First-principles data

ferroelectric orthorhombic HfO2, Ru_i migration, path: the lowest for long-range travel along one line, charge +2
functional: HSE06
remark: a rival form or path lies close; a doubtful electronic state; not checked against measurements
migration volume (positive if pressure raises the barrier): 3.1 Å³
slope of the migration barrier with tensile biaxial strain in the (001) plane: -12 meV/%
slope of the migration barrier with tensile strain under uniaxial stress along [100]: 40 meV/%

GaSb, H_i migration, path: the lowest for long-range travel, charge +1
functional: HSE06
remark: a rival form or path lies close; not checked against measurements
migration volume (positive if pressure raises the barrier): -5.3 Å³
slope of the migration barrier with tensile biaxial strain in the (001) plane (minimum over orientations): -3 meV/%
slope of the migration barrier with tensile biaxial strain in the (001) plane (maximum over orientations): 32 meV/%
slope of the migration barrier with tensile strain under uniaxial stress along [110] (minimum over orientations): -7 meV/%
slope of the migration barrier with tensile strain under uniaxial stress along [110] (maximum over orientations): 16 meV/%

CuAu-I ordered GaInAs2, La_i migration, an ordered alloy, path: the lowest for long-range travel within one plane, charge +3
functional: HSE06
remark: a rival form or path lies close; not checked against measurements
migration volume (positive if pressure raises the barrier): 2.7 Å³
slope of the migration barrier with tensile biaxial strain in the (001) plane: -5 meV/%
slope of the migration barrier with tensile strain under uniaxial stress along [100] of the tetragonal cell (minimum over orientations): -30 meV/%
slope of the migration barrier with tensile strain under uniaxial stress along [100] of the tetragonal cell (maximum over orientations): 25 meV/%

wurtzite AlN [P63mc], Cr migration by the interstitial mechanism, path: the lowest for long-range travel within one plane, charge +3
functional: HSE06
remark: a rival form or path lies close; not checked against measurements
migration volume (positive if pressure raises the barrier): 4.0 Å³

m-ZrO2, diffusion of the N_O-V_O complex, path: the lowest for long-range travel along one line, charge -1
functional: HSE06
remark: a rival form or path lies close; not checked against measurements
migration volume (positive if pressure raises the barrier): -2.0 Å³
slope of the migration barrier with tensile biaxial strain in the (001) plane: -2 meV/%
slope of the migration barrier with tensile strain under uniaxial stress along [100]: 20 meV/%

Au [Fm-3m], H migration by the interstitial mechanism, path: the lowest for long-range travel
functional: RPBE
remark: the same calculation in PBEsol missed its lab check
migration volume (positive if pressure raises the barrier): -0.5 Å³
slope of the migration barrier with tensile biaxial strain in the (111) plane: 2 meV/%
slope of the migration barrier with tensile strain under uniaxial stress along [100] (minimum over orientations): -2 meV/%
slope of the migration barrier with tensile strain under uniaxial stress along [100] (maximum over orientations): 4 meV/%

TiN, diffusion of the Ag_Ti-V_Ti complex, path: the lowest for long-range travel
functional: RPBE
remark: a rival form or path lies close; not checked against measurements
migration volume (positive if pressure raises the barrier): 6.1 Å³
slope of the migration barrier with tensile biaxial strain in the (001) plane (minimum over orientations): -159 meV/%
slope of the migration barrier with tensile biaxial strain in the (001) plane (maximum over orientations): -150 meV/%
slope of the migration barrier with tensile strain under uniaxial stress along [100] (minimum over orientations): -65 meV/%
slope of the migration barrier with tensile strain under uniaxial stress along [100] (maximum over orientations): -57 meV/%

Ni [Fm-3m], F migration by the interstitial mechanism, path: the lowest for long-range travel
functional: PBEsol
remark: the same calculation in RPBE missed its lab check
migration volume (positive if pressure raises the barrier): -0.5 Å³
slope of the migration barrier with tensile biaxial strain in the (111) plane (minimum over orientations): 10 meV/%
slope of the migration barrier with tensile biaxial strain in the (111) plane (maximum over orientations): 10 meV/%
slope of the migration barrier with tensile strain under uniaxial stress along [100]: 2 meV/%